Simulation summary

When Cr4CN [I-4m2] is calculated with N12, the electronic density of states near the Fermi level (within about 0.2 eV) is 1.005 states/eV per atom.
When CrHf2Pd [Fm-3m, No. 225] is calculated with PBEsol+SOC, the electronic density of states near the Fermi level (within about 0.2 eV) is 0.742 states/eV per atom.
When Nb3Al2Mo4 [P-3m1, No. 164] (-1.5% uniaxial deformation along [1-100]) is calculated with TASK, the electronic density of states near the Fermi level (within about 0.2 eV) is 0.540 states/eV per atom.
When ordered Sr0.5Ca0.5CuAs [P-3m1, No. 164] (+1.5% uniaxial deformation along [0001]) is calculated with GGA-PBEsol, the electronic density of states near the Fermi level (within about 0.2 eV) is 0.139 states/eV per atom, the energy relative to the unstrained structure is 0.824 meV per atom and the uniaxial stress σ (positive in tension) is 1.119 GPa.
When FeIrPtGa [F-43m] is calculated with r²SCAN, the electronic density of states near the Fermi level (within about 0.2 eV) is 0.752 states/eV per atom, the Fermi-surface average of vF is 2.887 10⁵ m/s, the spin polarization P close to the Fermi level is -49.05 % and the highest spin magnetic moment among all atomic sites is 3.333 μB.
We ran PBEsol+D3(BJ)-ATM on Ce2O2Cl5 [Cmmm, No. 65] and found that its electronic density of states near the Fermi level (within about 0.2 eV) is 0.642 states/eV per atom.
When Ni2CuSn [Fm-3m] (+1.5% uniaxial strain along [001]) is calculated with LDA, the electronic density of states near the Fermi level (within about 0.2 eV) is 0.541 states/eV per atom and the Fermi-surface average of vF is 6.221 10⁵ m/s.
When ScMnPt2 [P4/mmm, No. 123] is calculated with WC, the electronic density of states near the Fermi level (within about 0.2 eV) is 0.419 states/eV per atom, the Fermi-surface average of vF is 4.177 10⁵ m/s, the spin polarization P close to the Fermi level is -85.35 %, the highest spin magnetic moment among all atomic sites is 3.466 μB and the orbital moment m_orb of the most strongly magnetic element is 0.048 μB.